W2Ag (Fmmm), (010) surface, 4.4 Å film | EAM (force field) | surface energy γ 1.84 J/m²
orthorhombic NiGe(001) surface, film 8.6 angstroms in thickness | r2SCAN | surface energy γ 1.57 J/m²
Zr2NiZnAl2 (C2/m), (010) surface, 3.8 Å film | vdW-DF-C09 (remark: doubtful: it includes the strain energy of another functional's geometry) | surface energy γ 2.09 J/m²
AgO (I41/a), (001) surface, 4.6 Å film | LAK (remark: doubtful: it includes the strain energy of another functional's geometry) | surface energy γ 1.00 J/m²
PtPdSi2(010) surface (Pmc21, orthorhombic), film 18.2 angstroms in thickness | MACE-MPA-0 (machine-learned potential) | surface energy γ 1.75 J/m²
Ti2Ga (P63/mmc), (10-10) surface, 11.6 Å film | PBE (remark: doubtful: it includes the strain energy of another functional's geometry) | surface energy γ 2.07 J/m²
TiMoCS(11-20) surface (P-6m2, hexagonal), film 4.8 angstroms in thickness | PBE | surface energy γ 1.66 J/m²
Ca4AsSbO (I4mm), (100) surface, 11.4 Å film | PBE (remark: doubtful: it includes the strain energy of another functional's geometry) | surface energy γ 0.83 J/m²
NaLiSiH6(110) surface (F-43m, cubic), film 5.0 angstroms in thickness | PBE | surface energy γ 0.33 J/m²
ordered Hf0.5Ti0.5B(100) surface (Pmn21, orthorhombic), film 9.4 angstroms in thickness | PBEsol | surface energy γ 3.20 J/m²
RuNiSi2(001) surface (P21, monoclinic), film 13.7 angstroms in thickness | PW91 (remark: doubtful: it includes the strain energy of another functional's geometry) | surface energy γ 1.71 J/m²
Al3Zn(111) surface (Pm-3m, cubic), film 11.6 angstroms in thickness | LDA (remark: doubtful: it includes the strain energy of another functional's geometry) | surface energy γ 0.96 J/m²
EuTe(001) surface (Fm-3m, cubic), film 9.6 angstroms in thickness | revPBE (remark: doubtful: it includes the strain energy of another functional's geometry) | surface energy γ 0.15 J/m²
3R-CuInO2(11-20) surface, film 9.9 angstroms in thickness | PBEsol | surface energy γ 0.96 J/m²
RuMo(11-20) surface (R-3m, rhombohedral), film 8.3 angstroms in thickness | PBEsol (remark: doubtful: it includes the strain energy of another functional's geometry) | surface energy γ 2.95 J/m²
CdSiO3(100) surface (C2/m, monoclinic), film 13.5 angstroms in thickness | SevenNet-l3i5+D3(BJ) (machine-learned potential) | surface energy γ 0.34 J/m²